Formula; Space group; Case; Theory; Remark; DOS within ~0.2 eV of EF [states/eV per atom]
MnP-type nickel monosilicide; No. 62; (1 0 0) surface plane, 7.6 Å slab; PBE; -; 0.567
rock-salt ZrN; Fm-3m; (001) surface, 6.8 Å film; PBE; -; 0.314
Ge1 Pd2 Si1; No. 31; (1 0 0) surface plane, 6.9 Å slab; WC; -; 0.351
TaNbTc2; -; (110) film, about 9 Å thick; r2SCAN; -; 0.716
fcc elemental ruthenium; -; (1 1 1) surface plane, 11.0 Å slab; PBEsol; -; 1.296
MgAgSb (magnesium silver antimonide); No. 216; (1 1 0) surface plane, 9.2 Å slab; r2SCAN; -; 0.086
niobium tungsten oxide NbWO4; No. 65; -; LDA; -; 0.495
Pt3 S2 Se4; No. 12; (0 1 0) surface plane, 5.6 Å slab; PBEsol; doubtful; 0.393